- Pt₂PdAl (space group P4/mbm), Ga incorporated on the Al sublattice (GaAl), 1 out of 8: DFT (PBEsol) electronic density of states near the Fermi level (within about 0.4 eV) 0.621 states/eV per atom
- Hf₃TiSe₈ (space group P2/m): r²SCAN-L electronic density of states near the Fermi level (within about 0.4 eV) 0.126 states/eV per atom
- Hf15B3CN11 (space group Cm): HSE12s electronic density of states near the Fermi level (within about 0.4 eV) 0.193 states/eV per atom
- Nb₂Pd₄InGa (space group Pmmm): HSE12s electronic density of states near the Fermi level (within about 0.4 eV) 0.523 states/eV per atom
- NbMo₂SSe₅, neutral Nb on the Mo site (NbMo) (next to 6 Se) in a sheet, 27-atom supercell: DFT (r2SCAN) electronic density of states near the Fermi level (within about 0.4 eV) 0.346 states/eV per atom
- RuCoAl2 (space group P4mm), Fe substituting for Co (site 3 of 3), 1 in 12: r²SCAN+rVV10 electronic density of states near the Fermi level (within about 0.4 eV) 0.546 states/eV per atom
- L12 Pt₃Al, Sn incorporated on the Pt sublattice (SnPt), 1 out of 24: AM05 electronic density of states near the Fermi level (within about 0.4 eV) 0.448 states/eV per atom
- Rh2Te (space group P31m), neutral Te-on-Rh antisite (4-fold site), 27-atom cell: rev-vdW-DF2 (remark: doubtful: a label or description may not fit the structure that was computed) electronic density of states near the Fermi level (within about 0.4 eV) 0.522 states/eV per atom